Compound & Symmetry & Theory & Result \\
\hline
trigonal Cs3La(AsO4)2 & P-3m1 & HSE & calculated minimum direct band gap 5.89 eV; calculated energy gap including spin-orbit interaction 5.87 eV \\
orthorhombic Ga3Al & Cmmm & r²SCAN & main component Vzz of the EFG tensor at Al -0.26 ×10²¹ V/m²; Al-site field-gradient asymmetry parameter 0.23; absolute value of eQV_zz/h at the aluminum nucleus 0.923 MHz; highest pure quadrupole resonance frequency of aluminum 0.274 MHz \\